First-principles data

PtHfO4 in Pmn21 by r²SCAN -> E_f -2.17 eV per atom
Cs2RbKHf2Mo2N8 in P21 by HSE06 -> E_f -0.76 eV per atom
YMoB4 in Pbam by HSE06 -> E_f -0.69 eV per atom
KMgAlAs2 in P21/c by HSE06 -> E_f -0.75 eV per atom
BaZnP2Se6 in P21 by PBEsol -> E_f -0.61 eV per atom
LuYFe4 in F-43m by r²SCAN -> E_f 0.00 eV per atom
HeSi in Fd-3m by r²SCAN -> E_f 0.50 eV per atom
SiTe in R3m by r²SCAN+rVV10 -> E_f 0.23 eV per atom
As2Te2Se in P21/c by r²SCAN+D4 -> E_f -0.04 eV per atom
CaLaAgSeS2 in Imm2 by r²SCAN -> E_f -1.81 eV per atom
AgCu2Sc3Se6 in C2/m by r²SCAN -> E_f -1.27 eV per atom
Sr4Ni3O9 in P321, non-spin-polarized by r²SCAN+U -> E_f -1.96 eV per atom